DFT results

Task: estimate the PBEsol result for Ca2SrO3 (P-3m1).
Answer: heat of formation -3.0 eV per atom

Task: estimate the r2SCAN result for PbZrO3 (P21/m).
Answer: heat of formation -2.7 eV per atom

Task: estimate the r2SCAN+D3(BJ) result for Sn2NbTe2 (I4/mmm, No. 139).
Answer: heat of formation 0.0 eV per atom

Q: What does HSE06 give for Y6Al2N (Fm-3m, No. 225) (remark: doubtful: it includes the strain energy of another functional's geometry)?
A: The heat of formation is -0.6 eV per atom.

Task: estimate the r2SCAN+D3(BJ) result for K4ZnSb2 (R-3m).
Answer: heat of formation -0.5 eV per atom

Task: estimate the PBEsol result for Ti2WC2Si (P-6m2, No. 187).
Answer: heat of formation -0.7 eV per atom

Q: What does PBEsol give for Zr2NiSb (Amm2, No. 38)?
A: The heat of formation is -0.6 eV per atom.

Q: What does SOGGA11 give for HfCr5Ga2 (P-4m2, No. 115)?
A: The heat of formation is 0.0 eV per atom.

Task: estimate the r2SCAN result for TiRuNiAl (F-43m).
Answer: heat of formation -0.7 eV per atom

Q: What does PET-OMAD-S (machine-learned potential) give for KBr2Cl (R-3m, No. 166)?
A: The heat of formation is -1.0 eV per atom.

Task: estimate the optB88-vdW result for Tl2SnHg2Te4 (C2/m, No. 12) (remark: doubtful: it includes the strain energy of another functional's geometry).
Answer: heat of formation -0.2 eV per atom

Q: What does MACE-MPA-0 (machine-learned potential) give for TiV4W (F-43m)?
A: The heat of formation is 0.0 eV per atom.

Task: estimate the PBEsol result for ordered Mg0.5Hg0.5Te (Pmn2_1, No. 31).
Answer: heat of formation -0.4 eV per atom

Task: estimate the HSE06 result for Ba2GeAl (R3m, No. 160).
Answer: heat of formation -0.4 eV per atom

Q: What does MACE-MPA-0+D3(BJ) (machine-learned potential) give for ordered HfSe2I1.5Br0.5 (P1, No. 1)?
A: The heat of formation is -1.1 eV per atom.

Task: estimate the rev-vdW-DF2 result for PdSnSe4 (C2/m, No. 12).
Answer: heat of formation -0.3 eV per atom

Task: estimate the MS1 result for HfZr3CN3 (Pmm2, No. 25).
Answer: heat of formation -1.6 eV per atom

Q: What does LDA give for NbCu2Al3 (P4/mmm) (remark: doubtful: it includes the strain energy of another functional's geometry)?
A: The heat of formation is -0.2 eV per atom.

Task: estimate the AM05 result for FrCsBaSrF6 (F-43m) (remark: doubtful: it includes the strain energy of another functional's geometry).
Answer: heat of formation -3.3 eV per atom

Task: estimate the PBEsol+D3(BJ) result for Cs2BaZn2Se3S (Cm, No. 8) (remark: doubtful: it includes the strain energy of another functional's geometry).
Answer: heat of formation -1.2 eV per atom

Q: What does r2SCAN+D3(BJ) give for Zr2TiSSe5 (Cm, No. 8)?
A: The heat of formation is -1.5 eV per atom.

Task: estimate the PET-OMat-S (machine-learned potential) result for Sr2ZnCd3Pb2Si2 (C2).
Answer: heat of formation -0.2 eV per atom

Task: estimate the TM result for La2Rh (R-3m).
Answer: heat of formation -0.4 eV per atom

Task: estimate the AM05 result for ZnV2Ga4 (I4/mmm, No. 139).
Answer: heat of formation -0.1 eV per atom